Computed values

DFT-HSE06 gives Ca4P2Te [Fd-3m, no. 227] a calculated bandgap energy of 2.27 eV. DFT-r2SCAN gives Ba3Mg2Ag7 [R-3m] an average partial charge on barium by Bader partitioning of 1.13 e, an average partial charge on magnesium by Bader partitioning of 1.39 e and an average partial charge on silver by Bader partitioning of -0.88 e. DFT-r2SCAN gives Li3Ta12O31 [Pm, no. 6] a g(EF) of 0.009 per eV per atom. DFT-r2SCAN predicts that EuCo2P2 [I4/mmm, no. 139] has an average volume of europium atoms by Bader partitioning of 18.2 Å^3, an average volume of cobalt atoms by Bader partitioning of 11.3 Å^3 and an average volume of phosphorus atoms by Bader partitioning of 18.1 Å^3. DFT-HSE06 gives C10H10N2 [Fdd2, no. 43] a calculated bandgap energy of 3.98 eV. DFT-r2SCAN predicts that Mg8ZnIn2 [Immm, no. 71] has a modulus of the indium nuclear quadrupole coupling e²Qq/h of 43.5 MHz and a maximum indium nuclear quadrupole resonance (NQR) frequency of 7.04 MHz. r2SCAN+U+rVV10 gives CoUI6 [P-1, no. 2] a ΔE to next VB (same spin) of 0.00 eV. DFT-r2SCAN predicts that Fe2AlGe [Pm-3m] has a saturation magnetisation μ_0M_s of 0.21 T and a spin polarization ratio at the Fermi level of -65 %. r2SCAN+rVV10 predicts that TlCaSbI6 [P312, no. 149] has a distance between the nearest antimony and iodine atoms of 3.03 Å, a distance between the nearest calcium and iodine atoms of 3.11 Å and a distance between the nearest thallium and iodine atoms of 3.42 Å. r2SCAN+rVV10 predicts that C4H10N4O2 [P-1, no. 2] has a formation energy from the elements of -0.44 eV atom⁻¹. r2SCAN+rVV10 gives K2NaLiI4 [Imma, no. 74] a formation energy from the elements of -1.53 eV atom⁻¹. DFT-HSE06 predicts that CsCaNdBr6 [P-31c, no. 163] (remark: 4f levels left out) has a calculated min. direct gap of 5.70 eV. r2SCAN+rVV10 predicts that C4H14F6N8S2Si [P-1] has a hull distance of 40 meV atom⁻¹, a cohesive energy Ec of 4.30 eV atom⁻¹ and a density ρ of 1.91 g/cc. DFT-r2SCAN gives Ba2(C3O3N3)(OCN) [P-1, no. 2] a N 2p PDOS per atom integrated over occupied states of 3.9 and an occupied N 2p band center relative to the valence band maximum of -2.73 eV. r2SCAN+rVV10 gives Pb3Sb2Te2S4 [R-3m, no. 166] an average volume of lead atoms by Bader partitioning of 24.2 Å^3, an average volume of antimony atoms by Bader partitioning of 23.8 Å^3, an average volume of tellurium atoms by Bader partitioning of 39.2 Å^3 and an average volume of sulfur atoms by Bader partitioning of 27.1 Å^3. DFT-r2SCAN gives Ba2CaPt7B2 [R-3m] a C11 of 233 GPa, a C12 of 96.1 GPa, a C13 of 82.4 GPa, a C33 of 194 GPa, a C44 of 39.9 GPa and a C14 of 5.9 GPa. DFT-r2SCAN predicts that ZrPd7 [I4/mmm] has a bare intraband plasma frequency ħω_p of 4.31 eV, a minimum unscreened plasma energy over polarizations of 3.66 eV, a lowest plasmon energy of 8.62 eV, a plasmonic figure of merit −ε′/ε″ at 633 nm of 0.13, a percentage of solar radiation absorbed by an opaque slab of 37 % and a luminous transmittance of a 10 nm thick film of 16 %. r2SCAN+U gives SnMoF5 [C2/c, no. 15] an electron effective mass for density of states calculations of 1.2 m_0, a CB effective density of states at room temperature of 3.1e+19 per cm³, a separation between the lowest conduction band and the next one of the same spin of 0.38 eV, a mh of 4.1 m_0, a density of states effective mass of holes of 4.4 m_0 and an effective density of states for holes at room temperature of 2.3e+20 per cm³. DFT-r2SCAN gives Rh4SnSb [Cmcm, no. 63] an EFG Vzz (Sn) of 4.05 ×10²¹ V/m², an asymmetry parameter η of the Sn EFG tensor of 0.19, an EFG Vzz (Sb) of 21.4 ×10²¹ V/m², an asymmetry parameter η of the Sb EFG tensor of 0.40, a modulus of the antimony nuclear quadrupole coupling e²Qq/h of 281 MHz and a maximum antimony nuclear quadrupole resonance (NQR) frequency of 81.8 MHz. DFT-r2SCAN predicts that Zr2CuAl8 [P4/mmm] (remark: metallic, and in good metals electrons carry most of the heat) has a B/G of 1.77, a longitudinal sound velocity vL of 6.70 km s⁻¹, a shear sound velocity of 3.80 km s⁻¹, an average sound velocity of 4.22 km s⁻¹, a T_Debye of 492 K and an amorphous limit of the lattice thermal conductivity of 1.2 W/mK. DFT-r2SCAN predicts that Sc2PdSi3 [Cm, no. 8] has a bare intraband plasma frequency ħω_p of 3.12 eV, a minimum unscreened plasma energy over polarizations of 2.52 eV, a lowest plasmon energy of 16.97 eV, a percentage of solar radiation absorbed by an opaque slab of 41 %, a luminous transmittance of a 10 nm thick film of 22 % and an energy width ΔE of the hyperbolic window of 0.00 eV. r2SCAN+U predicts that Cu2ZnF6 [Pnnm] has a hull distance of 40 meV atom⁻¹ and a density ρ of 4.74 g/cc. DFT-r2SCAN predicts that LaFeGa [C2/m, no. 12] has a La 5d PDOS per atom integrated over occupied states of 2.2, an occupied La 5d band center relative to the Fermi level of -2.09 eV, a La 4f PDOS per atom integrated over occupied states of 0.2, an occupied La 4f band center relative to the Fermi level of -1.38 eV, a Fe 3d PDOS per atom integrated over occupied states of 6.8 and an occupied Fe 3d band center relative to the Fermi level of -2.29 eV. r2SCAN+U predicts that Ra2Ni(OH)6 [P21/c, no. 14] has a distance between the nearest oxygen and hydrogen atoms of 0.97 Å, a distance between the nearest nickel and oxygen atoms of 2.09 Å and a distance between the nearest radium and oxygen atoms of 2.79 Å.